Computed values

When the reaction Rh(Me-amd)(CO)2* → Rh(Me-amd)(CO)* + CO* on Rh(111) precovered with 1.9 Me-amd per nm² (1.57 nm² cell, Me-amd: N,N'-dimethylacetamidinate) is calculated with RPBE//rev-vdW-DF2 (remark: the top lies below the separated reactants or products), the activation barrier from the adsorbed reactant is -0.63 eV and the energy of the transition state relative to the gas-phase reactant is -0.64 eV. When the reaction Al(Me-amd)(C2H5)* → Al(Me-amd)* + C2H5* on Al/Cu-terminated θ-CuAl2(101) (Me-amd: N,N'-dimethylacetamidinate) is calculated with RPBE//rev-vdW-DF2, the activation barrier from the adsorbed reactant is 0.41 eV. We ran optB88-vdW//rev-vdW-DF2 on the reaction Mo(CH2CHCH2)Cp(CO)2* → Mo(CH2CCH2)Cp(CO)2* + H* on Mo(321) precovered with 6.6 CO per nm² (1.67 nm² surface supercell) (remark: the same calculation in rev-vdW-DF2 missed its lab check on clean surfaces' barriers; an adsorbate's ring lies on the surface, and has nearly left its metal; the barrier may be far too high, as the path may not begin at the reactant's lowest pose) and found that its activation barrier from the adsorbed reactant is 0.68 eV. We ran r2SCAN+rVV10//rev-vdW-DF2 on the reaction IrCp(CO)2* → IrCp(CO)* + CO* on Ir(211) precovered with 7.7 NH per nm² (1.82 nm² surface supercell) (remark: the same calculation in rev-vdW-DF2 missed its lab check on clean surfaces' barriers) and found that its activation barrier from the adsorbed reactant is 0.27 eV, its energy of the transition state relative to the gas-phase reactant is -3.14 eV and its energy of the transition state less that on the clean surface, both relative to the gas is 2.31 eV. We ran RPBE//rev-vdW-DF2 on the fragmentation of surface-bound Co(CH2CHCH2)(CO)3 into surface-bound Co(CO)3 and CH2CHCH2 on CoSi(100) with Co/Si termination and a pre-existing Si adlayer of 14.1 atoms nm⁻² (1.56 nm² surface supercell) (remark: the surface itself rearranges; the barrier may be far too high, as the path may not begin at the reactant's lowest pose; DFT didn't follow the whole path; the reactant is unbound in this method, so this means little) and found that its activation barrier from the adsorbed reactant is 0.73 eV. When the surface step CHOH* → CH* + OH* on silicon/titanium-terminated C54-TiSi2(131), cell axes a < b < c is calculated with optB88-vdW//rev-vdW-DF2 (remark: the same calculation in rev-vdW-DF2 missed its lab check), the activation barrier from the adsorbed reactant is 0.16 eV. When SiBr2CH3* → CH3* + SiBr2* on the Si-terminated ZrSi2(021) surface (c < a < b) is calculated with optB88-vdW//rev-vdW-DF2 (remark: the same calculation in rev-vdW-DF2 missed its lab check), the activation barrier from the adsorbed reactant is 1.59 eV. When SiBrI2(ads) → SiI2(ads) + Br(ads) on tetragonal MoSi2(110) (Mo/Si termination) is calculated with r2SCAN+rVV10//rev-vdW-DF2 (remark: the same calculation in rev-vdW-DF2 missed its lab check), the activation barrier from the adsorbed reactant is 0.34 eV. When I loss from SiBrI2* to give SiBrI* and I* on the Si-terminated (210) facet of HfSi (axis convention b < c < a) is calculated with r2SCAN+rVV10//rev-vdW-DF2 (remark: the same calculation in rev-vdW-DF2 missed its lab check), the activation barrier from the adsorbed reactant is 0.07 eV. We ran RPBE//rev-vdW-DF2 on the reaction Al(C2H5)Br2* → Al(C2H5)Br* + Br* on Al-terminated D023-ZrAl3(110) and found that its activation barrier from the adsorbed reactant is 0.02 eV and its energy of the transition state relative to the gas-phase reactant is -1.07 eV. We ran RPBE//rev-vdW-DF2 on the surface reaction HCl(a) → Cl(a) + H(a) over Si-terminated TaSi2(10-12) precovered by Si at 5.9 per nm² (1.53 nm² surface supercell) (remark: the search may have missed a lower arrangement of the layer) and found that its activation barrier from the adsorbed reactant is 0.15 eV, its reverse activation barrier from the separately adsorbed products is 1.31 eV, its energy of the transition state relative to the gas-phase reactant is 0.20 eV and its energy of the transition state less that on the clean surface, both relative to the gas is 0.01 eV. We ran RPBE//rev-vdW-DF2 on Hf(NH)F* dissociation into HfF* and NH* on the Hf/N-terminated HfN(100) surface (remark: the saddle has no imaginary mode on a rigid slab) and found that its activation barrier from the adsorbed reactant is 2.60 eV. We ran rev-vdW-DF2 on the formation of AlCl2* and Cl* from AlCl3* on the Al/Sc-terminated Al3Sc(111) slab with N(CH3)2 preadsorbed at a surface density of 4.3 nm⁻² (1.16 nm² surface supercell) (remark: this method missed its lab check on clean surfaces' barriers; the layer rearranges into a higher form than its reference, and a lower one may exist; the saddle has no imaginary mode on a rigid slab; the surface itself rearranges) and found that its activation barrier from the adsorbed reactant is 0.31 eV. We ran optB88-vdW//rev-vdW-DF2 on the elementary step SiH3Cl* → SiH2Cl* + H* on the Si termination of NbSi2(10-12) at 6.5 nm⁻² Br precoverage (1.53 nm² surface supercell) (remark: the same calculation in rev-vdW-DF2 missed its lab check on clean surfaces' barriers; the surface itself rearranges; the layer rearranges into a higher form than its reference, and a lower one may exist; getting through the layer probably has a higher barrier) and found that its activation barrier from the adsorbed reactant is 0.96 eV, its reverse activation barrier from the separately adsorbed products is 0.67 eV and its energy of the transition state relative to the gas-phase reactant is 0.58 eV. We ran RPBE//rev-vdW-DF2 on the reaction Ti(CH3)2(Cp)* → Ti(CH3)2* + (Cp)* on N/Ti-terminated TiN(100) (remark: the saddle has no imaginary mode on a rigid slab) and found that its activation barrier from the adsorbed reactant is 1.82 eV. We ran rev-vdW-DF2 on the reaction Co(CH3CH(CH2)CH3)(tmeda)Cl* → Co(CH3C(CH2)CH3)(tmeda)Cl* + H* on Al/Co-terminated CoAl(110) (tmeda: tetramethylethylenediamine) (remark: this method missed its lab check; a bond is so stretched that an adsorbate may be little more than its pieces; the barrier may be far too high, as the path may not begin at the reactant's lowest pose) and found that its activation barrier from the adsorbed reactant is 0.72 eV. When the reaction H2* → 2 H* on Si-terminated PtSi(011) (axes b < a < c) precovered with 6.3 Cl per nm² (1.58 nm² cell) is calculated with optB88-vdW//rev-vdW-DF2 (remark: the same calculation in rev-vdW-DF2 missed its lab check on clean surfaces' barriers; the surface itself rearranges), the activation barrier from the adsorbed reactant is 0.72 eV, the reverse activation barrier from the separately adsorbed products is 0.69 eV, the energy of the transition state relative to the gas-phase reactant is 0.65 eV and the energy of the transition state less that on the clean surface, both relative to the gas is 0.22 eV. We ran rev-vdW-DF2 on (CH3)2NNH2* decomposition into N(CH3)2* and NH2* on the Ru(0001) surface carrying 2.5 acac groups per nm² (1.59 nm² cell, acac: acetylacetonate) (remark: this method missed its lab check on clean surfaces' barriers) and found that its activation barrier from the adsorbed reactant is 0.42 eV. We ran optB88-vdW//rev-vdW-DF2 on the reaction Mo(CH3C(CH2)(CH3)N)((CH3)3CN)* → Mo((CH3)3CN)* + CH3C(CH2)(CH3)N* on Si-terminated Mo5Si3(110) (remark: the same calculation in rev-vdW-DF2 missed its lab check) and found that its activation barrier from the adsorbed reactant is 1.14 eV. We ran RPBE//rev-vdW-DF2 on the dissociation of adsorbed SiH3SiH2 into adsorbed SiH3 and SiH2 on the Ru/Si-terminated (110) surface of CsCl-structured RuSi bearing 8.2 Si atoms per nm² (0.97 nm² surface supercell) (remark: the surface itself rearranges; an adsorbed state may be short-lived) and found that its activation barrier from the adsorbed reactant is 0.57 eV. When the decomposition of adsorbed Mo(NH2)(PF3)2 to adsorbed Mo(PF3)2 and NH2 over the Mo/N-terminated (001) surface of β-Mo2N is calculated with optB88-vdW//rev-vdW-DF2 (remark: the same calculation in rev-vdW-DF2 missed its lab check), the activation barrier from the adsorbed reactant is 0.81 eV. We ran RPBE//rev-vdW-DF2 on the reaction Ni(Me-amd)* → Ni(CH3NC(CH3)NCH2)* + H* on Al-terminated NiAl(100) (Me-amd: N,N'-dimethylacetamidinate) (remark: the barrier may be too low, as DFT didn't follow the whole path) and found that its activation barrier from the adsorbed reactant is 0.66 eV. We ran optB88-vdW//rev-vdW-DF2 on the ligand-loss step in which adsorbed Cu(P(CH3)3) sheds its P(CH3)3 ligand, which stays adsorbed, leaving Cu*, on η2-CuAl(001) terminated by both Al and Cu (axes b < c < a) (remark: the same calculation in rev-vdW-DF2 missed its lab check) and found that its activation barrier from the adsorbed reactant is 0.77 eV. We ran rev-vdW-DF2 on WOF4* dissociation into WOF3* and F* on the Si-terminated (112) surface of tetragonal WSi2 with 5.6 preadsorbed I atoms per nm² (1.24 nm² surface supercell) (remark: this method missed its lab check on clean surfaces' barriers; the surface itself rearranges; the layer has a lower arrangement that the search missed; the layer rearranges into a higher form than its reference, and a lower one may exist; may include a further rebuilding of the surface) and found that its activation barrier from the adsorbed reactant is 1.09 eV.